Computed values

Compound & Space group & Case & Method & Remark & CBM effective mass [m₀] \\
\hline
Hf2TiSnS8 & C2/m, #12 & two-dimensional structure, 2 layers & r²SCAN & - & 0.43 \\
Al2S2Te & C2/m & - & TASK & - & 0.64 \\
HgZn2Te3 & I-4m2, #119 & - & HSE12 & - & 0.09 \\
ScCuOS & P4/nmm, #129 & - & HSE & - & 0.45 \\
Sc2AlInSe6 & Cm, #8 & - & r²SCAN+D3(BJ) & - & 0.48 \\
Na5LiO6 & R32 & - & HSE & - & 0.61 \\
ScSbO4 & P21/c, #14 & - & GGA-PBEsol & - & 0.46 \\
Hf2S3Se & P21/m, #11 & - & r²SCAN+D3(BJ) & doubtful & 0.57 \\
ScGa2AlN4 & Pm & - & LDA & - & 0.30 \\
MgHgTeSe & Pm, #6 & - & LMBJ & - & 0.17 \\
Hf3PtSe8 & C2/m, #12 & - & HISS & - & 0.44 \\
MgHgCd6S4Se4 & Pm & - & GGA-PBEsol & - & 0.08 \\
W2S3Te & C2/m, #12 & two-dimensional structure, 1 layer & GLLB-SC & - & 0.42 \\
Ba2MgP2 & Cmc21, #36 & - & BEEF-vdW & - & 0.48 \\
MgGa2SnAs4 & I-42m, #121 & - & r²SCAN & - & 0.06 \\
Ti4Rh4AsP3 & P-43m, #215 & - & TPSS & - & 0.59 \\